DFT results

## cyclo[C(CH3)(SiCl3)CHCHCHCH] adsorbed on Sc/Si-terminated ScSi(010) (axes c < a < b)
RPBE//rev-vdW-DF2 results
remark: the same calculation in rev-vdW-DF2 missed its lab check; some starts fell apart, so it may be short-lived
adsorption energy (negative if bound): 0.17 eV
formation energy (against CH4(g), SiH4(g), HCl(g) and H2(g)): 5.54 eV

## monoclinic hafnium oxide in P2_1/c, no. 14, Cu_Hf, charge -2, 1 unpaired electron, Cu relaxed off the site, no free-carrier scattering, 1e20 defects/cm³, averaged over directions
PBEsol (partly with r2SCAN force constants) + T-matrix and Boltzmann transport results
remark: the same calculation in r2SCAN missed its lab check on dopants that give free carriers; the defect's scattering is probably a little low; leaves out scattering by the defect's spin or reorientation; the host's anharmonic force constants fit less well than usual
lattice thermal conductivity at 300 K (free paths limited by boundaries to 20 nm): 4.49 W/(m K)
lattice thermal conductivity at 300 K (free paths limited by boundaries to 100 nm): 6.57 W/(m K)
lattice thermal conductivity at 300 K (free paths limited by boundaries to 1000 nm): 8.97 W/(m K)

## [Cd(C6H5O7)(OH)(H2O)]²⁻(aq), roughly trigonal bipyramidal, singlet, ligand bound by 1 alcohol OH and 2 carboxyl O, protonated at coordinated alcohol O; ligand, in any protonation state: citrate
ωB97M-V/SMD//B3LYP-D4 with no outer waters results
HOMO energy: -9.472 eV
LUMO energy (may be a diffuse state): 0.704 eV
continuum solvation energy: -766.7 kJ/mol
dipole moment (about the center of mass): 10.96 D

## amorphous indium tin zinc oxide (In:Sn:Zn = 3:1:2 in atomic ratio) with interstitial hydrogen, mean over sites
HSE06 (relaxed in HSE06) results
remark: a learned potential made the glass; not checked against measurements; in r2SCAN it would probably ionise first at some sites; a larger cell would probably lower r2SCAN's barrier at some sites
lowest single-hop barrier (charge -1, H moves among the metals): 0.81 eV

## α-alumina in R-3c, no. 167, v_O-Ca_Al complex, in its lowest form at each charge
HSE results
remark: not checked against measurements
relaxation volume (charge 0): 8.9 Å³

## amorphous In-Zn oxide (In:Zn = 1:5), In atom (bonded to 6 O; 3.55 Å from the defect) at an O vacancy holding one H (charge -1; as H on metal; the missing O was bonded to 4 Zn; nearest metals Zn at 1.7 Å, Zn at 1.8 Å, Zn at 1.9 Å, Zn at 2.1 Å and Zn at 3.2 Å)
HSE06 on r2SCAN geometries results
remark: such values missed their lab check, which had only other elements; a learned potential made the glass; it may ionize in a larger cell; metals trap two of the electrons, and in HSE06 such forms are almost never as stable as charge +1
quadrupole coupling C_Q of ¹¹⁵In: 215 MHz

## interstitial H near the interface of amorphous HfO2 on monolayer WS2, 0.4 Å into the monolayer WS2 from interface 2, bonded to 1 O at charge +1, bonded to 1 Hf at charge -1
TASK results
remark: one site in one model; a metastable level in HSE06; the same calculation in HSE06 missed its lab check
transition level above valence band of monolayer WS2 (0/-1): 0.99 eV

## gas-phase dissociation Te(tBu)Cl⁺ → TeCl⁺ + tBu
ωB97M-V//ωB97X-D3(BJ) results
remark: not checked against measurements
dissociation energy at 0 K: 2.95 eV

## low quartz (silica), Ge_Si-C_Si complex, net spin 1 μB at charge -1 and 0 μB at charge -2
r2SCAN + one-dimensional multiphonon theory with HSE06 coupling results
remark: one charge is never the lowest (negative U); the same atoms are lower as another defect; the repulsion is overstated; such values missed their lab check badly, and real capture can be far faster
direct multiphonon capture cross-section at 300 K (electron capture at charge -1): 2.3e-19 cm²

## transition state for gas-phase ligand exchange between RuOF4 and SiH2I2 to give RuOF3I and SiH2FI, singlet path
ωB97X-D3(BJ) results
magnitude of the imaginary frequency: 136 cm-1
total Hirshfeld charge on the first reactant's atoms: -0.26 e

## ML ZrSe2/ML Al2Se3 vdW heterostructure (Al2Se3 in the polar α-In2Se3 phase), 1×1 on 1×1 cells, the polar layer strained to fit, the polar layer's dipole away from ZrSe2, which lies on its sixfold side
rev-vdW-DF2 results
remark: not checked against measurements
electrostatic potential step (vacuum above minus below): -1.797 V

## Cu1 Zn1 in Pm-3m, no. 221, cleavage along the (111) plane, cut between atomic planes 0.84 Å apart, with Zn outermost on one side and Cu on the other
RPBE on rescaled r2SCAN geometries results
remark: not checked against measurements; may depend on the slab's thickness
relaxed work of separation (both faces together, in the 1×1 cell): 2.32 J/m²

## dimerized Si0.5Ge0.5(100)-(2×1) with all dimer atoms singly capped by chlorine, etch step (*Ge)(*Si)(*SiCl)GeCl + H(g) → (*Si)(*SiCl)GeHCl + *Ge• (H• breaking the Ge-Ge back bond), at a site with one Ge that starts bonded to Cl at 2.16, Si at 2.40, Si at 2.47 and Ge at 2.44 Å, whose 2.44 Å bond breaks, 1.22 nm² cell
r2SCAN+rVV10 results
remark: this method missed its lab check on barriers; for an etchant aimed at that atom, though a free one may go elsewhere; no saddle was found; one random arrangement of the alloy; semilocal DFT tends to lower or remove radicals' barriers
activation barrier (from the start of the path): 0.00 eV

## molybdenum disilicide in I4/mmm, no. 139, Sb_i diffusion
RPBE on r2SCAN geometries results
remark: not checked against measurements; may not be converged with the cell's size
solution energy at the highest saddle (against bulk Sb): 9.98 eV

## the gas-phase protolysis SiF(OCH3)3 + HF → SiF2(OCH3)2 + CH3OH
ωB97M-V//ωB97X-D3(BJ) results
remark: this method missed its lab check on activation energies
activation enthalpy at 298 K (from separated reactants, singlet path): 44.7 kJ/mol

## atomic H adsorbed on Rh(111) precovered with 2.5 (MeCp) per nm², 1.57 nm² cell
RPBE//rev-vdW-DF2 results
remark: the same calculation in rev-vdW-DF2 missed its lab check on clean surfaces; the clean surface's cell may differ in width
change in adsorption energy from the clean surface (positive if weaker): 0.13 eV

## amorphous oxide of In and Ga in the atomic ratio 1:2, Ga atom (bonded to 4 O; 3.82 Å from the defect) at an O vacancy (charge 0; the missing O was bonded to 1 In and 2 Ga; nearest metals Ga at 1.5 Å, In at 1.5 Å, Ga at 2.5 Å, Ga at 3.3 Å and In at 3.4 Å)
r²SCAN results
remark: such values missed their lab check; a learned potential made the glass
quadrupole coupling C_Q of ⁷¹Ga: 10.7 MHz
field-gradient asymmetry η: 0.33

## copper in Fm-3m, no. 225, Br_i, most stable site, Br taken from Br2 gas
PBEsol on rescaled r2SCAN geometries results
remark: not checked against measurements; the small cell strains the interstitial, raising its energy
solution energy (without zero-point energy): 5.37 eV
solution energy (with zero-point energy from r2SCAN): 5.40 eV

## intermediate of the OH⁻ anion cleaving the Si-C linkage of Si(CH3)(OH)2-CH3, an OSG low-k cluster model, in water, 3 further explicit waters, etchant at 1 mol/L, associative path; at this point: adduct
B3LYP-D4/C-PCM results
Si-C distance (bond to the leaving group): 1.895 Å

## ruthenium aluminide in Pm-3m, no. 221, V impurity, rich limits set by the pure elements or spontaneous vacancies, ignoring other compounds
optB86b-vdW on r2SCAN geometries results
remark: the same calculation in r2SCAN missed its lab check; this route is in doubt
equilibrium activation energy of diffusion by Ru vacancies, from its most stable site (Ru-rich): 5.26 eV
equilibrium activation energy of diffusion by Al vacancies, from its most stable site (Ru-rich): 5.90 eV
equilibrium activation energy of diffusion by Ru vacancies, from its most stable site (Al-rich): 2.00 eV
equilibrium activation energy of diffusion by Al vacancies, from its most stable site (Al-rich): 7.67 eV

## unfunctionalized (0001) face of hexagonal La2O3, surface O atom (bonded to H and 3 La; 0.5 Å above the adsorbate-free surface's top heavy atom) beside reacted HF (split into F (on La) and H (on O)), coverage 0.83 per nm²
r2SCAN on r2SCAN+rVV10 geometries results
remark: other products may be lower; a little less sure, as it converged slowly
Bader charge of O (with the core hole, counting its charge): -0.83 e

## Ti45Si30C25 in the amorphous state, melt-quenched, atoms at rest
PBEsol + Kubo-Greenwood results
remark: the same calculation in r2SCAN missed its lab check on glasses; some light atoms bonded to each other; a learned potential made the glass
residual resistivity: 200 μΩ cm

## Ge(111), with one H on each top Ge atom, after adsorbing 14.4 O per nm², 1.25 nm² cell
HSE06//r2SCAN+rVV10 results
remark: a rebuilt layer, which a real surface needn't reach; r2SCAN+rVV10 missed its lab check on level shifts
highest occupied level of the slab's upper half (relative to vacuum): -6.39 eV
lowest unoccupied level of the slab's upper half (relative to vacuum): -4.37 eV

## reactant-side complex (gas-phase protolysis, AlCl3 + CH3SH → Al(CH3S)Cl2 + HCl), singlet
r2SCAN-D4//ωB97X-D3(BJ) results
remark: not checked against measurements
enthalpy at 298 K relative to the separated reactants: -102.7 kJ/mol

## initially bare monoclinic WO3(001), after replacing 2.8 O per nm² by 2 F each, 1.08 nm² cell
r2SCAN+rVV10 results
shift of the vacuum level from the unmodified surface (against the potential deep in the slab): 0.91 eV

## zirconium in P6_3/mmc, no. 194, magnesium on the zirconium site at the prism-plane a-type edge dislocation, Burgers vector 1/3⟨11-20⟩, line along [0001], glide plane (1-100), one defect per 10.2 Å of line
GGA-PBEsol results
remark: the same calculation in r2SCAN missed its lab check in other metals
binding energy to the dislocation (positive if they attract): 0.04 eV

## transition state for gas-phase ligand exchange between WH(CH3)5 and AlH3 to give WH2(CH3)4 and AlH2(CH3), singlet path
ωB97X-D3(BJ) results
magnitude of the imaginary frequency: 217 cm-1
W-Al distance (additional bond between the two reactants): 2.71 Å
W-Al Mayer bond order (additional bond between the two reactants): 0.53
H-Al distance (additional bond between the two reactants): 1.78 Å
H-Al Mayer bond order (additional bond between the two reactants): 0.29
total Hirshfeld charge on the first reactant's atoms: 0.03 e

## WSi2 in I4/mmm, free-standing 4.09 nm thick (110) film, 18 atomic layers
RPBE on rescaled r2SCAN geometries results
remark: not checked against measurements
excess energy over the bulk crystal (0 K): 0.089 eV/atom
excess energy per nominal surface area (0 K): 2.13 J/m²

## amorphous phase of GeSe, reaction Ge-Ge + H2S → Ge-SH + H-Ge of one molecule with one Ge-Ge bond, at one 2.6 Å bond picked as typical, with the attacked Ge bonded to 3 Se and 1 Ge, and the leaving Ge to 2 Se and 1 Ge at angles of 94° and 103° to the bond
rev-vdW-DF2 on r2SCAN+rVV10 geometries results
remark: barely checked against measurements; a learned potential made the glass; other bonds change too; probably about 0.2 eV too low, to judge by coupled cluster on molecules; includes the molecule's move from another atom, where it may react more easily; the attacked bond doesn't fully break
activation barrier (from the molecule's lowest state beside the bond): 1.05 eV

## t-phase HfO2 (P42/nmc) with 6.25% Na (cation-site basis) and 4.69% compensating O vacancies (O-site basis), stress-free, one quasi-random Hf30Na2O61 cell
HSE results
remark: not checked against measurements; the tetragonal cell is distorted, and is tetragonal only on average
shortest edge of the pseudocubic cell: 5.091 Å
middle edge of the pseudocubic cell: 5.099 Å
longest edge of the pseudocubic cell: 5.131 Å

## molybdenum mononitride in Pnma, no. 62, Ga_Mo
optB86b-vdW on r2SCAN geometries results
remark: not checked against measurements; the perfect host can distort, which makes this less sure
solution energy (against bulk Ga and bulk Mo): 2.08 eV

## β-Si3N4(0001) with 6.0 OH/nm² and 6.0 NH/nm², band of the Si-O stretch of O bonded to Hf and Si (mixed with the Hf-O stretch of O bonded to Hf and Si; one mode per cell) at the reacting site after the step O-H* + HfCl4 → O-HfCl3* + HCl, 1.5 nm² cell
HSE06-D3(BJ) results
remark: the product may have lower forms
mean length of the stretching bonds: 1.632 Å